Computed values

compound	symmetry	system	method	remark	top zone-centre optical mode [cm-1]
Ga2Al2P3Sb	C2, monoclinic	at 6 GPa	PBEsol	without LO-TO splitting	475
Ta2Nb2S7Se	P3m1, trigonal	-	rVV10	without LO-TO splitting	385
Fe3Rh	Pm-3m, cubic	-	HSE06	not the ground state; without LO-TO splitting	285
GaIn3N3As	P3m1	-	PBEsol	without LO-TO splitting	581